Calculated properties

[r²SCAN] amorphous In-Ga-Zn oxide (In:Ga:Zn = 2:3:1), O atom (bonded to 2 Ga and 2 Zn; 3.89 Å from the defect) at an O vacancy holding one H (charge +1; as H on metal; the missing O was bonded to 2 In and 2 Ga; nearest metals Ga at 1.9 Å, Ga at 2.4 Å, In at 2.4 Å, In at 2.8 Å and In at 3.4 Å) (remark: not checked against measurements; a learned potential made the glass; without the cell's charged background, about 0.2 eV higher per unit of positive charge; with the core hole its sign may differ): initial-state O 1s binding energy relative to the average for oxygen in the defect-free film = 0.58 eV, O 1s binding energy shift without final-state effects, relative to the same atom in the absence of the defect = -0.06 eV
[r²SCAN] a-InGaO (In:Ga = 3:1), O atom (bonded to 4 In; 2.52 Å from the defect) at interstitial H (charge -1; as H on metal; nearest metals In at 1.8 Å, Ga at 2.1 Å, In at 2.7 Å, In at 2.9 Å and In at 3.3 Å) (remark: not checked against measurements; a learned potential made the glass; usually not the lowest form at this charge; without the cell's charged background, about 0.2 eV higher per unit of positive charge; with the core hole its sign may differ): initial-state O 1s binding energy relative to the average for oxygen in the defect-free film = -0.29 eV, O 1s binding energy shift without final-state effects, relative to the same atom in the absence of the defect = -0.42 eV
[r²SCAN] a-GaZnO (Ga:Zn = 5:1), O atom (neighbours Ga at 1.83 Å (which has 4 O), Ga at 1.93 Å (5 O), Ga at 1.94 Å (5 O)), pristine, quenched model 8 (remark: not checked against measurements; a learned potential made the glass): initial-state O 1s binding energy relative to the average for oxygen in the defect-free film = -0.37 eV
[r²SCAN] amorphous In-Zn oxide (In:Zn = 1:2), O atom (bonded to 2 In and 2 Zn; 2.60 Å from the defect) at an O vacancy (charge +2; the missing O was bonded to 2 In and 2 Zn; nearest metals Zn at 2.2 Å, In at 2.5 Å, In at 2.6 Å, Zn at 2.7 Å and Zn at 3.1 Å) (remark: not checked against measurements; a learned potential made the glass; without the cell's charged background, about 0.2 eV higher per unit of positive charge; with the core hole its sign may differ): initial-state O 1s binding energy relative to the average for oxygen in the defect-free film = 0.38 eV, O 1s binding energy shift without final-state effects, relative to the same atom in the absence of the defect = 0.55 eV
[r²SCAN] a-GaZnO (Ga:Zn = 1:5), O atom (bonded to 4 Zn; 3.16 Å from the defect) at an O vacancy holding one H (charge +1; as H on metal; the missing O was bonded to 2 Ga and 1 Zn; nearest metals Ga at 1.7 Å, Zn at 2.0 Å, Ga at 2.9 Å, Zn at 3.1 Å and Ga at 3.4 Å) (remark: not checked against measurements; a learned potential made the glass; without the cell's charged background, about 0.2 eV higher per unit of positive charge; with the core hole its sign may differ): initial-state O 1s binding energy relative to the average for oxygen in the defect-free film = 0.43 eV, O 1s binding energy shift without final-state effects, relative to the same atom in the absence of the defect = 0.13 eV
[r²SCAN] amorphous In-Ga-Zn oxide (In:Ga:Zn = 1:3:6), O atom (bonded to 2 Ga and 1 Zn; 2.68 Å from the defect) at an O vacancy holding one H (charge +1; as H on metal; the missing O was bonded to 1 Ga and 3 Zn; nearest metals Zn at 1.6 Å, Ga at 2.3 Å, Zn at 2.5 Å, Ga at 3.0 Å and Zn at 3.2 Å) (remark: not checked against measurements; a learned potential made the glass; without the cell's charged background, about 0.2 eV higher per unit of positive charge; with the core hole its sign may differ): initial-state O 1s binding energy relative to the average for oxygen in the defect-free film = 0.50 eV, O 1s binding energy shift without final-state effects, relative to the same atom in the absence of the defect = -0.04 eV
[r²SCAN] a-InZnO (In:Zn = 1:5), O atom (bonded to 1 In and 3 Zn; 3.47 Å from the defect) at interstitial H (charge +1; as a hydroxyl; nearest metals Zn at 2.2 Å, Zn at 2.4 Å, Zn at 2.5 Å, Zn at 2.6 Å and Zn at 3.0 Å) (remark: not checked against measurements; a learned potential made the glass; includes a lasting rearrangement of the glass; without the cell's charged background, about 0.2 eV higher per unit of positive charge; with the core hole its sign may differ): initial-state O 1s binding energy relative to the average for oxygen in the defect-free film = 0.40 eV, O 1s binding energy shift without final-state effects, relative to the same atom in the absence of the defect = 0.27 eV
[r²SCAN] amorphous In-Ga-Zn-O (In:Ga:Zn = 3:1:2), O atom (bonded to 2 In and 1 Zn; 3.38 Å from the defect) at interstitial H (charge -1; as a hydroxyl; nearest metals Ga at 2.6 Å, In at 2.7 Å, In at 2.7 Å, Zn at 2.8 Å and Zn at 2.8 Å) (remark: not checked against measurements; a learned potential made the glass; metals trap two of the electrons, and in HSE06 such forms are almost never as stable as charge +1; includes a lasting rearrangement of the glass; without the cell's charged background, about 0.2 eV higher per unit of positive charge; with the core hole its sign may differ): initial-state O 1s binding energy relative to the average for oxygen in the defect-free film = -0.15 eV, O 1s binding energy shift without final-state effects, relative to the same atom in the absence of the defect = -0.01 eV
[r²SCAN] a-GaZnO (Ga:Zn = 1:2), O atom (bonded to 1 Ga and 2 Zn; 3.70 Å from the defect) at an O vacancy holding one H (charge +1; as H on metal; the missing O was bonded to 2 Ga and 1 Zn; nearest metals Zn at 1.9 Å, Ga at 2.0 Å, Ga at 2.4 Å, Zn at 3.2 Å and Ga at 3.3 Å) (remark: not checked against measurements; a learned potential made the glass; without the cell's charged background, about 0.2 eV higher per unit of positive charge; with the core hole its sign may differ): initial-state O 1s binding energy relative to the average for oxygen in the defect-free film = 0.05 eV, O 1s binding energy shift without final-state effects, relative to the same atom in the absence of the defect = -0.03 eV
[r²SCAN] amorphous In-Ga-Zn oxide (In:Ga:Zn = 1:1:2), O atom (bonded to 1 In and 3 Zn; 3.13 Å from the defect) at interstitial H (charge -1; as a hydroxyl; nearest metals Zn at 2.5 Å, Zn at 2.6 Å, Zn at 2.6 Å, Zn at 2.6 Å and In at 2.7 Å) (remark: not checked against measurements; a learned potential made the glass; it may ionize in a larger cell; metals trap two of the electrons, and in HSE06 such forms are almost never as stable as charge +1; includes a lasting rearrangement of the glass; without the cell's charged background, about 0.2 eV higher per unit of positive charge; with the core hole its sign may differ): initial-state O 1s binding energy relative to the average for oxygen in the defect-free film = 0.18 eV, O 1s binding energy shift without final-state effects, relative to the same atom in the absence of the defect = 0.30 eV
[r²SCAN] a-InGaO (In:Ga = 1:5), O atom (neighbours Ga at 1.98 Å (which has 5 O), Ga at 1.99 Å (5 O), In at 2.08 Å (4 O)), pristine, quenched model 7 (remark: not checked against measurements; a learned potential made the glass): initial-state O 1s binding energy relative to the average for oxygen in the defect-free film = -0.59 eV
[r²SCAN] amorphous In-Ga-Zn oxide (In:Ga:Zn = 1:4:1), O atom (bonded to 3 Ga; 2.67 Å from the defect) at interstitial H (charge +1; as a hydroxyl; nearest metals Ga at 2.3 Å, In at 2.8 Å, Ga at 3.0 Å, Zn at 3.1 Å and Ga at 3.2 Å) (remark: not checked against measurements; a learned potential made the glass; includes a lasting rearrangement of the glass; without the cell's charged background, about 0.2 eV higher per unit of positive charge; with the core hole its sign may differ): initial-state O 1s binding energy relative to the average for oxygen in the defect-free film = -0.02 eV, O 1s binding energy shift without final-state effects, relative to the same atom in the absence of the defect = 0.04 eV
[r²SCAN] a-GaZnO (Ga:Zn = 1:1), O atom (neighbours Ga at 1.88 Å (which has 4 O), Ga at 1.89 Å (4 O), Zn at 1.92 Å (4 O)), pristine, quenched model 6 (remark: not checked against measurements; a learned potential made the glass): initial-state O 1s binding energy relative to the average for oxygen in the defect-free film = 0.21 eV
[r²SCAN] amorphous In-Ga-Zn oxide (In:Ga:Zn = 3:1:1), O atom (bonded to 3 In and 1 Zn; to 3 In without the defect; 3.00 Å from the defect) at an O vacancy (charge +2; the missing O was bonded to 3 In and 1 Zn; nearest metals In at 2.5 Å, In at 2.6 Å, Zn at 2.7 Å, In at 2.9 Å and In at 3.4 Å) (remark: not checked against measurements; a learned potential made the glass; without the cell's charged background, about 0.2 eV higher per unit of positive charge; with the core hole its sign may differ): initial-state O 1s binding energy relative to the average for oxygen in the defect-free film = 0.27 eV, O 1s binding energy shift without final-state effects, relative to the same atom in the absence of the defect = 0.67 eV
[r²SCAN] amorphous In-Ga-Zn oxide (In:Ga:Zn = 2:1:3), O atom (bonded to 1 In and 3 Zn; 3.68 Å from the defect) at interstitial H (charge -1; as H on metal; nearest metals Zn at 1.6 Å, Zn at 1.7 Å, Ga at 2.5 Å, Zn at 2.5 Å and Ga at 3.0 Å) (remark: not checked against measurements; a learned potential made the glass; usually not the lowest form at this charge; without the cell's charged background, about 0.2 eV higher per unit of positive charge; with the core hole its sign may differ): initial-state O 1s binding energy relative to the average for oxygen in the defect-free film = -0.59 eV, O 1s binding energy shift without final-state effects, relative to the same atom in the absence of the defect = 0.02 eV
[r²SCAN] a-InZnO (In:Zn = 1:1), O atom (bonded to 3 Zn; to 1 In and 3 Zn without the defect; 3.41 Å from the defect) at interstitial H (charge -1; as a hydroxyl; nearest metals In at 2.2 Å, Zn at 2.3 Å, Zn at 2.3 Å, Zn at 2.5 Å and Zn at 2.8 Å) (remark: not checked against measurements; a learned potential made the glass; it may ionize in a larger cell; metals trap two of the electrons, and in HSE06 such forms are almost never as stable as charge +1; without the cell's charged background, about 0.2 eV higher per unit of positive charge; with the core hole its sign may differ): initial-state O 1s binding energy relative to the average for oxygen in the defect-free film = -0.25 eV, O 1s binding energy shift without final-state effects, relative to the same atom in the absence of the defect = -0.33 eV
[r²SCAN] amorphous In-Zn oxide (In:Zn = 2:1), O atom (bonded to 3 In; 3.07 Å from the defect) at an O vacancy (charge +2; the missing O was bonded to 3 In and 1 Zn; nearest metals Zn at 2.1 Å, In at 2.4 Å, In at 2.5 Å, In at 3.0 Å and Zn at 3.7 Å) (remark: not checked against measurements; a learned potential made the glass; includes a lasting rearrangement of the glass; without the cell's charged background, about 0.2 eV higher per unit of positive charge; with the core hole its sign may differ): initial-state O 1s binding energy relative to the average for oxygen in the defect-free film = -0.04 eV, O 1s binding energy shift without final-state effects, relative to the same atom in the absence of the defect = 0.35 eV
[r²SCAN] a-InZnO (In:Zn = 5:1), O atom (bonded to 4 In; 3.94 Å from the defect) at an O vacancy (charge +2; the missing O was bonded to 2 In and 2 Zn; nearest metals Zn at 2.3 Å, In at 2.4 Å, In at 2.4 Å, Zn at 2.7 Å and In at 3.8 Å) (remark: not checked against measurements; a learned potential made the glass; without the cell's charged background, about 0.2 eV higher per unit of positive charge; with the core hole its sign may differ): initial-state O 1s binding energy relative to the average for oxygen in the defect-free film = 0.39 eV, O 1s binding energy shift without final-state effects, relative to the same atom in the absence of the defect = 0.31 eV
[r²SCAN] amorphous In-Ga-Zn-O (In:Ga:Zn = 3:2:1), O atom (bonded to 1 In and 2 Ga; 2.62 Å from the defect) at an O vacancy holding one H (charge -1; as H on metal; the missing O was bonded to 2 In and 2 Ga; nearest metals Ga at 1.7 Å, Ga at 1.9 Å, In at 2.9 Å, In at 3.4 Å and In at 3.4 Å) (remark: not checked against measurements; a learned potential made the glass; it may ionize in a larger cell; metals trap two of the electrons, and in HSE06 such forms are almost never as stable as charge +1; includes a lasting rearrangement of the glass; without the cell's charged background, about 0.2 eV higher per unit of positive charge; with the core hole its sign may differ): initial-state O 1s binding energy relative to the average for oxygen in the defect-free film = 0.01 eV, O 1s binding energy shift without final-state effects, relative to the same atom in the absence of the defect = 0.05 eV
[r²SCAN] low-density a-InGaZnO4 model with ρ = 5.53 g·cm⁻³, O atom (bonded to 2 In and 1 Zn; 2.82 Å from the defect) at an O vacancy with one H 2.6 Å away (charge -1; as H on metal; the missing O was bonded to 2 In and 1 Zn; the metals nearest to the vacant site are In at 1.5 Å, In at 1.9 Å, Zn at 3.3 Å, Zn at 3.4 Å and Zn at 3.5 Å) (remark: not checked against measurements; a learned potential made the glass; the structure isn't a minimum in HSE06; metals trap two of the electrons, and in HSE06 such forms are almost never as stable as charge +1; without the cell's charged background, about 0.2 eV higher per unit of positive charge; with the core hole its sign may differ): initial-state O 1s binding energy relative to the average for oxygen in the defect-free film = -0.32 eV, O 1s binding energy shift without final-state effects, relative to the same atom in the absence of the defect = 0.09 eV
[r²SCAN] amorphous In-Ga oxide (In:Ga = 1:1), O atom (bonded to 2 In and 1 Ga; 3.17 Å from the defect) at an O vacancy holding one H (charge -1; as H on metal; the missing O was bonded to 2 In and 2 Ga; nearest metals Ga at 2.3 Å, In at 2.3 Å, Ga at 2.5 Å, In at 2.7 Å and Ga at 2.8 Å) (remark: not checked against measurements; a learned potential made the glass; it may ionize in a larger cell; metals trap two of the electrons, and in HSE06 such forms are almost never as stable as charge +1; without the cell's charged background, about 0.2 eV higher per unit of positive charge; with the core hole its sign may differ): initial-state O 1s binding energy relative to the average for oxygen in the defect-free film = -1.07 eV, O 1s binding energy shift without final-state effects, relative to the same atom in the absence of the defect = -0.22 eV
[r²SCAN] amorphous In-Ga oxide (In:Ga = 2:1), O atom (bonded to 3 In; 1.54 Å from the defect) at an O vacancy (charge +2; the missing O was bonded to 3 In; nearest metals In at 1.8 Å, In at 2.1 Å, In at 2.5 Å, In at 3.3 Å and Ga at 3.3 Å) (remark: not checked against measurements; a learned potential made the glass; includes a lasting rearrangement of the glass; without the cell's charged background, about 0.2 eV higher per unit of positive charge; with the core hole its sign may differ): initial-state O 1s binding energy relative to the average for oxygen in the defect-free film = -0.17 eV, O 1s binding energy shift without final-state effects, relative to the same atom in the absence of the defect = 0.46 eV
[r²SCAN] amorphous In-Ga oxide (In:Ga = 1:2), O atom (bonded to 1 In and 2 Ga; 2.77 Å from the defect) at an O vacancy holding one H (charge +1; as H on metal; the missing O was bonded to 1 In and 2 Ga; nearest metals Ga at 1.7 Å, In at 2.2 Å, Ga at 2.4 Å, In at 3.2 Å and Ga at 3.6 Å) (remark: not checked against measurements; a learned potential made the glass; without the cell's charged background, about 0.2 eV higher per unit of positive charge; with the core hole its sign may differ): initial-state O 1s binding energy relative to the average for oxygen in the defect-free film = 0.13 eV, O 1s binding energy shift without final-state effects, relative to the same atom in the absence of the defect = 0.12 eV
[r²SCAN] amorphous In-Ga-Zn-O (In:Ga:Zn = 1:2:1), O atom (bonded to 2 Ga and 1 Zn; 3.01 Å from the defect) at interstitial H (charge -1; as a hydroxyl; nearest metals Zn at 2.2 Å, Ga at 2.2 Å, In at 2.7 Å, Zn at 2.8 Å and Ga at 3.1 Å) (remark: not checked against measurements; a learned potential made the glass; metals trap two of the electrons, and in HSE06 such forms are almost never as stable as charge +1; without the cell's charged background, about 0.2 eV higher per unit of positive charge; with the core hole its sign may differ): initial-state O 1s binding energy relative to the average for oxygen in the defect-free film = 0.25 eV, O 1s binding energy shift without final-state effects, relative to the same atom in the absence of the defect = -0.08 eV
[r²SCAN] amorphous In-Zn oxide (In:Zn = 1:3), O atom (bonded to 2 In and 2 Zn; 2.50 Å from the defect) at an O vacancy holding two H (charge +2; as one H on metal and a hydroxyl; the missing O was bonded to 3 In and 1 Zn; nearest metals Zn at 1.7 Å, In at 2.0 Å, In at 2.6 Å, In at 3.0 Å and In at 3.6 Å) (remark: not checked against measurements; a learned potential made the glass; without the cell's charged background, about 0.2 eV higher per unit of positive charge; with the core hole its sign may differ): initial-state O 1s binding energy relative to the average for oxygen in the defect-free film = 0.41 eV, O 1s binding energy shift without final-state effects, relative to the same atom in the absence of the defect = 0.10 eV